Computed values

Calculations on silica (101) (P4_32_12)/orthorhombic calcium stannate (001) with r2SCAN+rVV10 yield a work of interfacial separation of 1.81 J m⁻² and an interfacial dipole energy of 1.20 eV. With DFT (r2SCAN), we obtain for amorphous Fe74Co16B10 (remark: a learned potential made the glass) a modulus of elasticity of 153.834 GPa. With DFT (r2SCAN), we obtain for Rb2CoCrSe4 (Fddd) (remark: With all its spins parallel, the crystal lies 36 meV per spin above this order in r2SCAN+rVV10, which is far less than in the model. So its spins don't follow the model, and none of these values can be relied on) a Néel transition temperature of 180 K, a mean-field ordering temperature of 910 K, a Curie-Weiss temperature θCW of -967 K, a bandwidth of the spin-wave dispersion of 238 meV, a maximum magnon velocity of 40 km s⁻¹ and a smallest spin wave velocity of 12 km s⁻¹. Calculations on antisite Si on the Mg sublattice (Si_Mg) in Na2MgSi5O12 pyroxene (at the allowed chemical potentials that minimize its formation energy) with r2SCAN with HSE06 band edges (remark: further charges may be stable) yield a formation energy at the VBM for charge state +1 of -0.75 eV. Calculations on Ce2NiIr (P21/m) with DFT (r2SCAN) yield a Vzz(Ir) of -26.8 ×10²¹ V/m² and an EFG asymmetry parameter η at the Ir site of 0.82. Calculations on p-type conduction in ZrSnTe4 (Cmc2_1) with r2SCAN+SOC (remark: The undoped crystal's own electrons and holes change the coefficient by 10 μV/K or more up to 10¹⁹ per cm³ at 600 K and up to 10²⁰ at 900 K, and the second set's often at heavier doping and lower temperature too. Those values hang on the gap, and on giving electrons and holes the same relaxation time. r2SCAN usually makes a gap too narrow. HSE06 gives these bands a gap of 0.50 eV) yield a Seebeck coefficient S at T = 300 K and doping concentration 1e+21 cm⁻³ of 27 uV/K. With r2SCAN+SOC, we obtain for Zr2FeGa3 (P6_3/mmc) an orbital moment of Zr for c-axis magnetisation of -0.002 μB, an orbital moment of Fe for c-axis magnetisation of 0.065 μB and a Zr orbital magnetic moment (spin quantization axis along a) of 0.002 μB. Calculations on Al(111) on LiCl(001) (rock salt structure) with r2SCAN+rVV10 yield an interfacial distance of 3.53 Å. Calculations on Ba2IrO4 (P4/mmm) with DFT (r2SCAN) yield a modulus of the iridium nuclear quadrupole coupling e²Qq/h of 997 MHz and a highest nuclear quadrupole resonance frequency of iridium of 499 MHz. With DFT (r2SCAN), we obtain for AgH3C5O3S (P-1) (at 300 kelvin) a median mean free path Λ of thermal energy carriers of 17 nm. With DFT (r2SCAN), we obtain for La2Mg4IrAg (Amm2) a Vzz(Ir) of 30.4 ×10²¹ V/m², an EFG asymmetry parameter η at the Ir site of 0.72, a modulus of the iridium nuclear quadrupole coupling e²Qq/h of 600 MHz and a highest nuclear quadrupole resonance frequency of iridium of 325 MHz. Calculations on P-4m2 Si3Ge(112) [diamond structure (110)] on Fm-3m PbSe(110) with r2SCAN+rVV10 yield an interfacial dipole energy of 0.74 eV. Calculations on orthorhombic BaSiN2 (010)/cubic copper niobium sulfide (110) with r2SCAN+rVV10 yield a work of interfacial separation of 0.79 J m⁻² and an interfacial dipole energy of -4.24 eV. With r2SCAN+SOC, we obtain for Nb4Fe5Zn (P4/mmm) a MCA constant of 0.19 MJ/m³ and a magnetocrystalline anisotropy (MCA) of 0.033 meV per magnetic atom. Calculations on ZrNbMn2 (P4/mmm) with r2SCAN+SOC yield an orbital moment of Mn for c-axis magnetisation of -0.002 μB and a Mn orbital magnetic moment (spin quantization axis along a) of 0.003 μB. With r2SCAN with HSE06 band edges, we obtain for Nd on Ba's site in BaTi5O11 (P21/c) (in the growth that favours it most) (remark: further charges may be stable) a defect formation enthalpy with the Fermi energy at midgap of -0.88 eV. With r2SCAN+SOC, we obtain for MnCr2S4 (C2/m) an orbital magnetic moment of manganese with spins along the b axis of 0.006 μB, an orbital magnetic moment of chromium with spins along the b axis of -0.016 μB, an orbital moment per Mn atom for M ∥ [−0.15 0 1] of 0.007 μB and an orbital moment per Cr atom for M ∥ [−0.15 0 1] of -0.015 μB. With r2SCAN+SOC, we obtain for AgMnO4 (P21/c) (remark: The undoped crystal's own electrons and holes change the coefficient by 10 μV/K or more up to 10¹⁸ per cm³ at 600 K and up to 10²⁰ at 900 K, and the second set's often at heavier doping and lower temperature too. Those values hang on the gap, and on giving electrons and holes the same relaxation time. r2SCAN usually makes a gap too narrow. HSE06 gives these bands a gap of 1.41 eV) an undoped Seebeck coefficient along the best-conducting direction at 300 K of 418 uV/K, a 900 K undoped thermopower along the axis of second-highest σ of -16 uV/K and an intrinsic Seebeck coefficient along the least conductive principal axis at 300 K of 223 uV/K. Calculations on AuInSb (P3m1) with r2SCAN+rVV10 yield a Vzz(Au) of 1.06 ×10²¹ V/m², an EFG asymmetry parameter η at the Au site of 0.00, a modulus of the gold nuclear quadrupole coupling e²Qq/h of 14.1 MHz and a highest nuclear quadrupole resonance frequency of gold of 7.04 MHz. With r2SCAN+rVV10, we obtain for IrNb4Se10 (P-1) a Vzz(Ir) of -12.5 ×10²¹ V/m², an EFG asymmetry parameter η at the Ir site of 0.82, a modulus of the iridium nuclear quadrupole coupling e²Qq/h of 247 MHz and a highest nuclear quadrupole resonance frequency of iridium of 137 MHz. Calculations on Ba2AlTe4 (P21/m) with HSE06+SOC yield an undoped Seebeck coefficient along the best-conducting direction at 600 K of 0 uV/K. Calculations on C10H17N3O6 (P-1) with r2SCAN+rVV10 shifted to the HSE06 gap yield a photon energy hν at the 10 per micron onset of direct absorption of 2.63 eV and a direct contribution to the absorption coefficient at 589 nm of 8.1 per μm. With DFT (r2SCAN), we obtain for the 189Os Mössbauer spectrum of ThOs2 (Fd-3m) a quadrupole coupling eQV_zz at the Os site of -19.05 mm/s, a Vzz(Os) of -26.7 ×10²¹ V/m² and an EFG asymmetry parameter η at the Os site of 0.00. With r2SCAN+rVV10, we obtain for FePtTe4 (P2/m) a mean net atomic charge of Fe from Bader analysis of 0.48 e, a mean net atomic charge of Pt from Bader analysis of -0.44 e and a mean net atomic charge of Te from Bader analysis of -0.01 e. With DFT (r2SCAN), we obtain for Y3Ga3Ge (Imm2) a magnetic moment per atom of 0.00 μB per atom. With hybrid DFT (HSE06), we obtain for a substitutional Li impurity at the Hg site (Li_Hg) in Cu2HgIn2S5 (Cm) an acceptor ionization energy (-1/0) of 0.03 eV and a transition level ε(-1/0) measured down from the CBM of 0.72 eV. Calculations on BaMn2P2 (I4/mmm) with r2SCAN+SOC yield an orbital moment of Mn for c-axis magnetisation of 0.007 μB and a Mn orbital magnetic moment (spin quantization axis along a) of 0.007 μB. With HSE06+SOC, we obtain for the GaPSb (25% Sb)/gallium arsenide heterojunction on a (001) GaAs substrate (remark: the electron barrier from the first layer into the second and hole barrier from the first layer into the second missed their lab checks) a conduction band lineup (GaAs measured from GaP0.75Sb0.25) of -0.297 eV. With DFT (r2SCAN), we obtain for Ti4Ni4Si7 (I4/mmm) a lowest plasmon excitation energy of 19.50 eV and a hyperbolic window width of 0.00 eV. With r2SCAN+SOC, we obtain for Sc2MnGa3 (P6_3/mmc) a magnetocrystalline anisotropy (MCA) of 0.099 meV per magnetic atom. With r2SCAN+rVV10 with HSE06 band edges, we obtain for orthorhombic zinc monoarsenide (010) with an orthorhombic lanthanum rhodate (001) overlayer a valence band lineup (LaRhO3 measured from ZnAs) of -0.67 eV and a conduction band lineup (LaRhO3 measured from ZnAs) of 0.57 eV. With hybrid DFT (HSE06), we obtain for a B self-interstitial (B_i) in RbNa2BO3 (Pmmn) (remark: further charges may be stable) a transition level ε(+1/+3) measured from the VBM of 1.82 eV, a transition level ε(+1/+3) measured down from the CBM of 3.03 eV, a transition level ε(0/+1) measured from the VBM of 2.89 eV and a donor ionization energy (0/+1) of 1.96 eV.